r²SCAN predicts that the Mg-Hf-Ir compound MgHf3Ir4 (R-3m) has a logarithmic volume derivative of the magnetic moment of 4.59 and a hydrostatic bulk modulus of 201 GPa.